Calculated properties

transition-state theory on ωB97M-V//r2SCAN+rVV10 run on hydroxylated α-cristobalite SiO2(101) (4.9 single silanols/nm²), reaction BuSH → SBu* + H* (by S-H scission, opening one of the surface's Si-O bonds; BuSH = butanethiol), 1.63 nm² cell, gas at 10 Pa (remark: r2SCAN+rVV10 missed its lab check on sticking probabilities; the product can fall back, so it assumes a further step that takes 1 s; with estimated vibrations) finished: log10 of the net rate per site in s⁻¹ at 150 °C, ignoring competing reactions = -27.2, log10 of the net rate per site in s⁻¹ at 250 °C, ignoring competing reactions = -24.8, log10 of the net rate per site in s⁻¹ at 350 °C, ignoring competing reactions = -23.2, log10 of the net rate per site in s⁻¹ at 450 °C, ignoring competing reactions = -22.0